Computed values

Formula & System & Theory & Remark & Fermi level above the amorphous InGaZn4O7 VBM at which charge states 0 and -1 have equal formation energy [eV] \\
\hline
Ga_Hf point defect close to the interface of amorphous HfO2 on amorphous InGaZn4O7 & within a-HfO2, 2.1 Å beyond interface 2, first shell of 8 O & HISS & one site in one model; a metastable level in HSE06; the same calculation in HSE06 missed its lab check & 1.68 \\